| Formula | Space group | System | Theory | Result | measured |
|---|---|---|---|---|---|
| monoclinic C₆H₄Br₂O₂S | Pc | (001) in-plane biaxial strain of +2% | r2SCAN+D3(BJ) | maximum distance from S to its first-shell neighbors 1.724 Å; out-of-plane strain normal to (001) -0.805 % | - |
| rock salt gallium(III) nitride | - | (110) plane strained biaxially by +1.5%, remaining dimensions unchanged | DFT (r2SCAN) | theoretical E_g 0.86 eV | unstrained GaN (wurtzite, P63mc): band gap = 3.44 eV (300 K) |
| tetragonal C₂La₂Ni₂SiSn | P4mm | - | PET-OMat-S (machine-learned potential) | Hill-averaged shear modulus G_H 44.59 GPa; polycrystalline Young's modulus (Hill) 116.9 GPa; elastic stiffness c11 149.5 GPa; elastic stiffness c12 72.93 GPa; elastic stiffness c13 76.67 GPa; elastic stiffness c33 181.8 GPa | - |
| Ga6IrTeSe | P-62c | - | PET-MAD-S 1.6 (machine-learned potential) | atomic volume 19.8 Å3/atom | - |